First-principles data

MgZn4S3Te2 (space group Cm) by HSE06 → crystallographic density Dx 4.425 g/cm^3, average nearest-neighbor distance ⟨dNN⟩ 2.421 Å, cell length a 13.50 Å, cell parameter along the b axis 4.086 Å, c 9.994 Å, lattice parameter β (conventional cell) 119.8 °
V₄N (space group #65) by PBEsol (remark: doubtful: it relaxed to a cell whose proportions differ from the given one's by over 8%) → intrinsic resistivity at 300 K 16.2 micro-ohm cm
CaCu₄In (space group #216) by PBEsol → D(E) averaged from about 0.2 eV below to about 0.2 eV above EF 0.478 states/eV per atom, Drude ħω_p (rms average over x, y and z) 5.081 eV, ρ0λ averaged over transport directions 11.42 10⁻¹⁶ Ω m²
Ni₅AuSn₆ (space group #148), -0.75% (0001) biaxial strain by OFR2 → D(E) averaged from about 0.4 eV below to about 0.4 eV above EF 0.480 states/eV per atom
La₃LuO₆ (space group #156) by DD-RSH-CAM → calculated direct gap Eg,dir 6.735 eV
CuGaTe₂ (space group #166) by r²SCAN+D4 → average volume per atom 22.2 Å^3/atom
RbAgF₂ (space group #166) by PBEsol → frequency of the lowest Γ-point optical mode (negative values denote imaginary frequencies) 74.35 1/cm, mean electronic dielectric constant ε∞ 2.396, direction-averaged n(0) 1.548, double refraction (ne − no) -0.022
Sc₆Co₃InGa₂ (space group #65) by r2SCAN → D(E) averaged from about 0.4 eV below to about 0.4 eV above EF 0.429 states/eV per atom, spin polarization near the Fermi level 15.38 %, largest local spin magnetic moment μ_spin 1.544 Bohr magnetons
Mg3Au2Cu (space group Cmmm), on the lattice of Mg3Ir2Cu by AM05 → D(E) averaged from about 0.2 eV below to about 0.2 eV above EF 0.259 states/eV per atom
KInSe (space group #63), with the lattice vectors of KAuSe by HSE12s → calculated energy gap 0.00 eV
NaRb₂TlBr₆ (space group #148) by SevenNet-0 (machine-learned potential) (remark: without LO-TO splitting) → maximum zone-center phonon frequency (no LO-TO splitting) 143 1/cm
Hg₄SSeTe₂ (space group #38) by LDA → average volume per atom 30.0 Å^3/atom
LiScO2 (space group I-42d) by BLYP → mean electronic dielectric constant ε∞ 3.501, direction-averaged n(0) 1.871, double refraction (ne − no) 0.098
Ag₂CdSnS₂Se₂ (space group #42) by LDA (remark: doubtful: it includes the strain energy of another functional's geometry) → formation energy -0.31 eV per atom
Ca₂SnTe₃ (space group #164) by HSE06 → average volume per atom 32.7 Å^3/atom
CuZn₂AlS₄ (space group #121) by PBEsol → bulk modulus K 84 GPa
BaIrRhO₆ (space group #149), +1% [0001] uniaxial strain by SevenNet-0 (machine-learned potential) → elastic strain energy 0.285 meV atom⁻¹, longitudinal stress in uniaxial tension (+) or compression (−) 0.604 GPa
LiCd₂GaS₄ (space group #121), with the lattice vectors of LiZn₂GaS₄ by r2SCAN → frequency of the lowest Γ-point optical mode (negative values denote imaginary frequencies) 56.78 1/cm, mean electronic dielectric constant ε∞ 5.112, direction-averaged n(0) 2.261, double refraction (ne − no) 0.035
ScGaAl₂N₄ (space group #156), -1% [0001] uniaxial strain by r2SCAN → avg. transverse strain εT 0.262 %
HfSi₂C₃ (space group #44) by SevenNet-0 (machine-learned potential) (remark: without LO-TO splitting) → maximum zone-center phonon frequency (no LO-TO splitting) 776 1/cm
alpha-Pt₂Si by AM05 → formation energy -0.77 eV per atom [observed: formation enthalpy = -213.4 kJ/mol]
Na2InGaS4 (space group I-4) by MACE-MPA-0 (machine-learned potential) → elastic constant C44 20.62 GPa, VRH Poisson's ratio 0.336, longitudinal wave speed cL in a polycrystal 4.115 km/s, polycrystalline transverse sound velocity 2.047 km/s, θD from elastic constants 232.4 K
TiW₂CN₂ (space group #156) by BEEF-vdW (remark: doubtful: the cells may be in different spin or electronic states, so their differences needn't come from the stated change) → D(E) averaged from about 0.2 eV below to about 0.2 eV above EF 0.385 states/eV per atom
Sr2SI2 (space group P-3m1) by r²SCAN+D3(BJ) → harmonic average of the effective mass of holes over crystal directions 0.749 m₀
Mg6NbV2Pb3 (space group C2/m) by MACE-MPA-0 (machine-learned potential) → isotropic shear modulus μ (Hill approximation) 22.97 GPa, polycrystalline Young's modulus (Hill) 60.45 GPa, VRH Poisson's ratio 0.316, longitudinal wave speed cL in a polycrystal 3.683 km/s, polycrystalline transverse sound velocity 1.910 km/s, θD from elastic constants 230.2 K
W₂Se₃Te (space group #156), +1.5% (0001) biaxial strain by HSE06 → calculated energy gap 1.02 eV
CaMgSbCl (space group #166) by r²SCAN+D3(BJ) → me* 0.35 m₀
InN (space group F-43m), -4.5% biaxial strain in the (110) plane by vdW-DF3-opt1 → frequency of the lowest Γ-point optical mode (negative values denote imaginary frequencies) 468.2 1/cm
Ga3Al2Bi3Sb2 (space group C2), +1.6% biaxial strain in the (001) plane by SevenNet-l3i5 (machine-learned potential) → average volume per atom 32.9 Å^3/atom
In₇PAs₆ (space group #160), -2% [112̄0] uniaxial strain by r2SCAN → average volume per atom 27.8 Å^3/atom
Ga₂PN (space group #123), +1.2% (001) biaxial strain by rev-vdW-DF2 → D(E) averaged from about 0.2 eV below to about 0.2 eV above EF 0.477 states/eV per atom, mean carrier speed at the Fermi energy 5.116 10⁵ m/s, elastic strain energy 2.991 meV atom⁻¹, average in-plane stress (tensile positive) 2.823 GPa
AlGaPSb (space group #9) by HSE06 → average bond length from Al to its 4 closest atoms 2.519 Å, average bond length from Ga to its 4 closest atoms 2.516 Å